DFT results

Compound; Symmetry; Theory; Bulk modulus B0 [GPa]
MgY4Zn2Al; R-3m, #166; PET-OMat-S (machine-learned potential); 51